{"formula": "MnRhNiSi", "sg": "F-43m, #216", "xc": "DFT (r2SCAN)", "magnetic moment per atom [Bohr magnetons per atom]": 1.21}
{"formula": "MnFePd₃Co₃", "sg": "P2/m, #10", "case": "(010) plane strained biaxially by +4.5%", "xc": "AM05", "magnetic moment per atom [Bohr magnetons per atom]": 1.59}
{"formula": "KCuVN₂", "sg": "P-4m2, #115", "case": "under uniaxial strain of +1% in the [110] direction", "xc": "DFT-PBEsol", "magnetic moment per atom [Bohr magnetons per atom]": 0.18}
{"formula": "Cr₂HfTiN₄", "sg": "P2/m, #10", "xc": "DFT-PBEsol", "remark": "doubtful", "magnetic moment per atom [Bohr magnetons per atom]": 0.52}
{"formula": "MnSe₂O₆", "sg": "P2₁/c, #14", "case": "+3% [001] uniaxial strain, lateral dimensions fixed", "xc": "r2SCANh", "magnetic moment per atom [Bohr magnetons per atom]": 0.33}
{"formula": "Cr2TiS4", "sg": "C2/m", "case": "+2% uniaxial strain along [001]", "xc": "DFT-PBEsol", "magnetic moment per atom [Bohr magnetons per atom]": 0.85}
{"formula": "MnTe", "sg": "Fm-3m, #225", "xc": "rVV10", "remark": "not the ground state", "magnetic moment per atom [Bohr magnetons per atom]": 2.21}
{"formula": "Cs2Ni6O7", "sg": "Pnnm", "xc": "PBE+U", "magnetic moment per atom [Bohr magnetons per atom]": 0.00}
{"formula": "LiLaVAs2", "sg": "Pmmm", "xc": "rSCAN", "magnetic moment per atom [Bohr magnetons per atom]": 0.49}
{"formula": "K₂Fe₂ZnO₄", "sg": "C2/c, #15", "xc": "PBE+U", "magnetic moment per atom [Bohr magnetons per atom]": 0.00}
{"formula": "Ba₂TiRuO₆", "sg": "P4/mmm, #123", "xc": "DFT (r2SCAN)", "magnetic moment per atom [Bohr magnetons per atom]": 0.20}
{"formula": "NdRh2As2", "sg": "P4/nmm", "xc": "SCAN", "magnetic moment per atom [Bohr magnetons per atom]": 0.69}
{"formula": "CrTiCN", "sg": "Cm, #8", "case": "(001) plane strained biaxially by -0.75%", "xc": "r2SCAN+rVV10", "magnetic moment per atom [Bohr magnetons per atom]": 0.00}
{"formula": "Co₃Ni₄Cu", "sg": "P2/m, #10", "xc": "optB88-vdW", "magnetic moment per atom [Bohr magnetons per atom]": 0.89}
{"formula": "V₃Mn₃Sn₂", "sg": "Pm, #6", "case": "P = 7.5 GPa", "xc": "DFT (r2SCAN)", "remark": "doubtful", "magnetic moment per atom [Bohr magnetons per atom]": 0.72}
{"formula": "VSe₂", "sg": "P-3m1, #164", "case": "at the lattice parameters of SnSe₂", "xc": "DFT-PBE", "magnetic moment per atom [Bohr magnetons per atom]": 0.39}